Simulation summary

Formula & Space group & Functional & Compression modulus [GPa] \\
\hline
Mg9Zn3GeSe13 & R3 & r2SCAN & 51 \\
Ca2Al2Ge2Te & P3m1 & r2SCAN & 55 \\
Ra2PtAu2 & Cmcm & r2SCAN & 47 \\
Ba2Sr2Ga2TiTeO12 & R-3m & r2SCAN & 154 \\